Simulation summary

Crystal; System; Theory; Remark; Result
bare silicon (001) surface with a 2×1 reconstruction; "band of the Si-Si stretch of Si bonded to two Cl and two Si (mixed with the symmetric Si-Cl stretch of Cl bonded to Si; the higher in wavenumber of 2 such; one mode per cell) at the reacting site after the step SiCl2(g) → SiCl2* (at the two atoms of one dimer (bare Si and bare Si)), 2.4 nm² cell"; DFT (PBEsol); "not checked against measurements; the product may have lower forms; rough, from few k-points"; sum of the two in-plane components of the infrared intensity per cell 0.3 km/mol
SiO2(101) (α-cristobalite, 4.9 single silanols/nm²); band of the Si-H stretch of SiH2 bonded to two O (2 modes per cell) at the reacting site after the step O-SiH2I* + H2O → O-SiH2(OH)* + HI (earlier: SiH2I2 binds at O-H and loses I as HI), 1.6 nm² cell; rev-vdW-DF2; "not checked against measurements; the product may have lower forms"; infrared intensity per cell for polarization perpendicular to the surface 50 km/mol